Simulation summary

Calculations on MoTeSe [R3m, no. 160] with LDA yield a harmonic mean of the directional hole effective masses of 1.066 m_e, a G$_{Hill}$ of 34.79 GPa, a VRH Young's modulus of 84.64 GPa, a C11 of 163.7 GPa, a C12 of 41.49 GPa and a C13 of 18.95 GPa.
With LDA, we obtain for a sheet of SnS2 (two layers, parallel, S over Sn) an ionization energy of 6.85 eV.
Calculations on a nanosheet of ordered In$_{0.5}$Ga$_{0.5}$Se with r²SCAN+rVV10 (remark: doubtful) yield an ionization energy of 6.37 eV.
Calculations on Mg$_3$P$_2$ [Pn$\bar{3}$m, no. 224] with PBE+D3(BJ) yield a computed E$_g$ of 1.09 eV. In the lab, Mg3P2 (Ia-3) shows a band gap of 1.6 eV (approximate value).
Calculations on ordered Mg$_{0.5}$Cd$_{0.5}$O [P$\bar{4}$m2, no. 115] with WC yield a computed E$_g$ of 1.00 eV.
With PBE, we obtain for Ni$_2$PdPt$_3$Co$_2$ [Pmm2, no. 25] a cell volume per atom of 13.4 Å3/atom.
With HSE06, we obtain for a sheet of Bi2Se3 an ionization energy of 6.37 eV.
Calculations on a sheet of TiSe2 with HSE06 yield a CBM depth below vacuum of 5.27 eV.
Calculations on a nanosheet of SnSe$_2$ with r²SCAN+D3(BJ) yield a CBM depth below vacuum of 5.21 eV.
Calculations on Mo$_3$Nb [R$\bar{3}$m, no. 166] with r2SCAN yield a length of lattice vector a of 9.006 Å, a unit-cell parameter c of 2.762 Å, a crystal density of 9.779 g/cm³, a ⟨d$_{NN}$⟩ of 2.758 Å and an avg. distance from Mo to its 8 NNs of 2.759 Å.
Calculations on a nanosheet of GeBrI (two layers, parallel, I over Ge) with PBE (remark: doubtful) yield a CBM depth below vacuum of 4.47 eV.
Calculations on SnMg$_2$SiO$_6$ [R3, no. 146] with MACE-MPA-0 (machine-learned potential) yield a B$_0$ of 191 GPa.
With HSE03, we obtain for a sheet of AsSbSe2Te (two layers, turned 180°, Se over Te) (remark: doubtful: the k-points may have missed a band edge, or a crossing of bands) a CBM depth below vacuum of 4.60 eV.
With PBE, we obtain for Zn4TeSeS2 [P-4m2] (1/1 superlattice) a ΔE$_f$ of -0.65 eV atom⁻¹.
Calculations on ordered PbSe$_{0.5}$Te$_{0.5}$ [R$\bar{3}$m, no. 166] with PET-OMAD-S (machine-learned potential) yield a cell volume per atom of 30.9 Å3/atom.
Calculations on a nanosheet of ZnSnSe$_2$ (two layers, parallel, Se over Zn) with LDA (remark: doubtful) yield a CBM depth below vacuum of 5.95 eV.
With PBE, we obtain for ordered In$_{0.5}$Ga$_{0.5}$P [Pca2$_1$, no. 29] (2 + 2 superlattice) a cell volume per atom of 23.5 Å3/atom.
With EAM (force field), we obtain for Ag$_2$PtNiMo$_4$ [Pmm2, no. 25] (1 + 1 superlattice) a G$_{Hill}$ of 18.77 GPa and a VRH Young's modulus of 53.77 GPa.
Calculations on rhombohedral In$_{2}$GaAlO$_{6}$ [R3, no. 146] with SevenNet-0 (machine-learned potential) yield a ΔE$_f$ of -1.97 eV atom⁻¹.
Calculations on Pd [Fm-3m] with r2SCAN (remark: doubtful) yield an average DOS within approximately ±0.4 eV of the Fermi level of 1.551 states/eV per atom.
With PBE, we obtain for Ni$_3$Co$_3$Fe$_2$ [P$\bar{4}$m2, no. 115] an average DOS within approximately ±0.4 eV of the Fermi level of 0.879 states/eV per atom, a spin polarization P close to the Fermi level of -52.32 % and a max. atomic spin moment m$_s$ of 2.744 μB.
Calculations on a nanosheet of InBiSeTe$_2$ (two layers, parallel, Te over Se) with PBE+D3(BJ) yield a bilayer binding energy of 0.410 J/m².
Calculations on a nanosheet of B$_2$CTe with r2SCAN yield an average DOS within approximately ±0.2 eV of the Fermi level of 0.238 states/eV per atom.
Calculations on Ni2SeS [P-6m2] (3 + 3 superlattice) with PBE yield an average DOS within approximately ±0.4 eV of the Fermi level of 0.755 states/eV per atom.